First-principles data

When gaseous GeEt2 (name: diethylgermanium) is calculated with binary-encounter-Bethe (BEB) theory on Hartree-Fock orbitals with an ωB97M-V threshold (remark: not checked against measurements), the peak electron-impact TICS is 15.3 Å² and the electron energy at the peak of the ionisation cross section is 67 eV.

When a Ga atom (bonded to 4 O; 3.96 Å from the defect) at interstitial H (charge +1; as a hydroxyl; nearest metals In at 2.4 Å, Zn at 2.5 Å, Zn at 2.6 Å, In at 2.6 Å and Ga at 2.7 Å) in InGaZnO₄ in the amorphous phase is calculated with r2SCAN (remark: such values missed their lab check; a learned potential made the glass), the gallium-71 quadrupolar coupling C_Q is -19.4 MHz and the asymmetry parameter η of the electric field gradient tensor is 0.44.

We ran transition-state theory on ωB97M-V//r2SCAN+rVV10 on tris(dimethylamino)silane adsorbed on amorphous Si3N4 with 4.3 NH2 and 4.3 NH per nm² (1.16 nm² cell, gas at 10 Pa) (remark: not checked against measurements; one patch of a glass that a learned potential made; the reference surface relaxed to a lower form; the slab has a lower form) and found that its log₁₀ of the equilibrium fractional surface coverage of the undissociated molecule at 250 °C, reactions excluded is -6.2.

We ran HSE06 on migration of the N interstitial in 4H-silicon carbide in P6₃mc (path: the lowest for long-range travel within one plane, charge -1) (remark: a rival form or path lies close; not checked against measurements) and found that its ΔVm (> 0 if the migration barrier rises under compression) is 1.2 Å³, its strain derivative of the migration barrier for biaxial strain in the (001) plane (tensile positive) is 28 meV/%, its lower limit over orientations of the slope of hopping barrier versus tensile strain, uniaxial loading along [100] is -54 meV/% and its max. dE_m/dε over orientations (uniaxial stress ∥ [100], tensile ε > 0) is 141 meV/%.